When SrGeS3 [Pm-3m] is calculated with DFT-r2SCAN, the bulk modulus K is 68 GPa.

We ran DFT-r2SCAN on Co4Ni2Cu [P3m1] and found that its bulk modulus K is 211 GPa.

We ran DFT-PBEsol on LaY2Ni4Zn2 [C2/m] and found that its bulk modulus K is 98 GPa.

When In3As2P [Cmc21] is calculated with GFN1-xTB (tight binding), the bulk modulus K is 58 GPa.

We ran PET-OMAD-S+D3(BJ) (machine-learned potential) on Ta2W2O11 [R-3m] and found that its bulk modulus K is 56 GPa.

We ran DFT-PBEsol on Cs4CrTe4 [I-42m] and found that its bulk modulus K is 13 GPa.

We ran SevenNet-0 (machine-learned potential) on KV2Br6 [P-31m] and found that its bulk modulus K is 15 GPa.

We ran PET-OMat-S (machine-learned potential) on Ta3Fe8Sn [R3m] and found that its bulk modulus K is 136 GPa.